Calculated properties

r2SCAN meta-GGA run on V_O containing one H in a-InGaZnO4, total charge -1, r(H–Ga) = 1.59 Å, r(H–In) = 2.39 Å, r(H···O) = 2.30 Å to the nearest O (remark: a learned potential made the glass; this method's wavenumbers just missed their lab check) finished: maximum harmonic vibrational wavenumber of H = 1813 cm⁻¹, QTAIM charge of H = -0.46 e